First-principles data

Within r2SCAN+rVV10, a surface Ir atom (bonded to 9 Ir, and to Cl and W of the adsorbate; 0.1 Å above the adsorbate-free surface's top heavy atom; one of 2 alike) beside intact adsorbed WCl5 on bare Ir(111) (coverage 0.98 per nm²) is found to have a shortest Ir-Ir bond distance of 2.69 angstrom, a longest Ir-Ir bond distance of 2.81 angstrom, an Ir–Cl bond length to the adsorbate of 2.40 angstrom and an Ir–W bond length to the adsorbate of 2.80 angstrom.